Calculated properties

RPA@PBEsol run on FeRuCoNi intermetallic (Fmmm) (remark: doubtful: it includes the strain energy of another functional's geometry) finished: ΔE_mix vs. Pmmm Ru2CoNi and Pmmm Fe2CoNi = 12.86 meV atom⁻¹